With r²SCAN+rVV10, we obtain for Al/Al(111), single adatom at an A-type step with alternating Al and In edge atoms (remark: the adatom is metastable, as it's lower once it enters or rearranges the surface; the added element's arrangement is assumed) a distance to the nearest Al atom at the step's foot of 2.69 Å and a magnitude of the Hirshfeld spin moment at the step's foot of 0.00 μ_B.